First-principles data

With PET-MAD-S 1.6 (machine-learned potential), we obtain for ordered Sc₀.₅Al₁.₅BN₃ (Cm, #8) an E_form of -1.12 eV atom⁻¹.